Calculated properties

r2SCAN meta-GGA gives FrRb2PdF5 (P4/mbm, tetragonal) an average Bader volume of Fr of 38.8 Å³, an average Bader volume of Rb of 24.3 Å³, an average Bader volume of Pd of 20.0 Å³ and an average Bader volume of F of 15.7 Å³. r2SCAN meta-GGA gives MnAu4 (Immm) an average Bader volume of Mn of 11.0 Å³ and an average Bader volume of Au of 18.8 Å³. r²SCAN+rVV10 gives Rb3K3Bi2 (P3m1, trigonal) an average Bader volume of Rb of 36.6 Å³, an average Bader volume of K of 29.3 Å³ and an average Bader volume of Bi of 88.2 Å³. r²SCAN+rVV10 predicts that Pb3Po2At2 (C2/m, monoclinic) has an average Bader volume of Pb of 29.2 Å³, an average Bader volume of Po of 45.7 Å³ and an average Bader volume of At of 51.4 Å³. r²SCAN+rVV10 gives B1 holmium monoantimonide an average Bader volume of Ho of 17.6 Å³ and an average Bader volume of Sb of 40.0 Å³. r²SCAN+rVV10 gives Ba2NiSb2 (C2/m, monoclinic) an average Bader volume of Ba of 29.4 Å³, an average Bader volume of Ni of 20.9 Å³ and an average Bader volume of Sb of 40.6 Å³. r2SCAN meta-GGA gives Ta4CuSi (I422) an average Bader volume of Ta of 16.2 Å³, an average Bader volume of Cu of 14.2 Å³ and an average Bader volume of Si of 16.5 Å³. r²SCAN+U gives NiPO4 (Pnma) an average Bader volume of Ni of 8.0 Å³, an average Bader volume of P of 2.8 Å³ and an average Bader volume of O of 13.1 Å³. r2SCAN meta-GGA gives Pd7Al2Si2 (Imm2, orthorhombic) an average Bader volume of Pd of 18.0 Å³, an average Bader volume of Al of 6.1 Å³ and an average Bader volume of Si of 11.0 Å³. r2SCAN meta-GGA gives V4GaSiC2 (P-6m2) an average Bader volume of V of 9.1 Å³, an average Bader volume of Ga of 17.7 Å³, an average Bader volume of Si of 16.8 Å³ and an average Bader volume of C of 10.5 Å³. r2SCAN meta-GGA gives CuCrRhSe4 (Imma, orthorhombic) an average Bader volume of Cu of 14.9 Å³, an average Bader volume of Cr of 10.5 Å³, an average Bader volume of Rh of 15.4 Å³ and an average Bader volume of Se of 24.2 Å³. r2SCAN meta-GGA predicts that Sr2Sn3O8 (P63mc) has an average Bader volume of Sr of 18.9 Å³, an average Bader volume of Sn of 10.6 Å³ and an average Bader volume of O of 16.5 Å³. r2SCAN meta-GGA predicts that Gd(SeO3)F (P-1, triclinic) has an average Bader volume of Gd of 14.6 Å³, an average Bader volume of Se of 17.9 Å³, an average Bader volume of O of 16.8 Å³ and an average Bader volume of F of 18.0 Å³. r2SCAN meta-GGA predicts that Mg3Ni2Ga2 (Pbcm, orthorhombic) has an average Bader volume of Mg of 6.6 Å³, an average Bader volume of Ni of 22.3 Å³ and an average Bader volume of Ga of 24.8 Å³. r2SCAN meta-GGA gives Ga2Al2Sn (I4/mmm, tetragonal) an average Bader volume of Ga of 24.3 Å³, an average Bader volume of Al of 12.3 Å³ and an average Bader volume of Sn of 26.1 Å³. r²SCAN+rVV10 predicts that C14H10Cl2N4 (C2/c, monoclinic) has an average Bader volume of C of 10.1 Å³, an average Bader volume of H of 5.7 Å³, an average Bader volume of N of 14.4 Å³ and an average Bader volume of Cl of 28.9 Å³. r²SCAN+rVV10 gives TlPbRuCl6 (P-31c, trigonal) an average Bader volume of Tl of 31.9 Å³, an average Bader volume of Pb of 25.3 Å³, an average Bader volume of Ru of 13.5 Å³ and an average Bader volume of Cl of 31.2 Å³. r2SCAN meta-GGA gives Lu2GeO5 (C2/c, monoclinic) an average Bader volume of Lu of 12.3 Å³, an average Bader volume of Ge of 7.8 Å³ and an average Bader volume of O of 15.1 Å³. r2SCAN meta-GGA gives 2H-AuAlO2 (P63/mmc) an average Bader volume of Au of 17.7 Å³, an average Bader volume of Al of 3.3 Å³ and an average Bader volume of O of 11.8 Å³. r²SCAN+U predicts that MgMnF5 (P-1) has an average Bader volume of Mg of 4.7 Å³, an average Bader volume of Mn of 7.7 Å³ and an average Bader volume of F of 14.9 Å³. r2SCAN meta-GGA predicts that Cs2Na3H5 (C2/m) has an average Bader volume of Cs of 40.2 Å³, an average Bader volume of Na of 10.9 Å³ and an average Bader volume of H of 20.4 Å³. r2SCAN meta-GGA predicts that Nb2Ru3Zn (Cmmm, orthorhombic) has an average Bader volume of Nb of 12.5 Å³, an average Bader volume of Ru of 17.7 Å³ and an average Bader volume of Zn of 11.7 Å³. r2SCAN meta-GGA predicts that SrRu2Si2 (I4/mmm, tetragonal) has an average Bader volume of Sr of 17.5 Å³, an average Bader volume of Ru of 20.8 Å³ and an average Bader volume of Si of 16.3 Å³. r²SCAN+rVV10 gives Y3InO (Ama2, orthorhombic) an average Bader volume of Y of 20.7 Å³, an average Bader volume of In of 49.5 Å³ and an average Bader volume of O of 13.4 Å³.